r2SCAN+rVV10 predicts that the band of the bend of OH bonded to Si (one mode per cell) at the reacting site after the step O-HfCl3* + H2S → O-HfCl2(SH)* + HCl (earlier: HfCl4 binds at O-H and loses Cl as HCl) on hydroxylated (101) face of α-cristobalite SiO2 with 4.9 OH nm⁻² present as single silanols (1.6 nm² per periodic cell) (remark: the product may have lower forms) has a contribution of the assigned motion to the band of 74 %.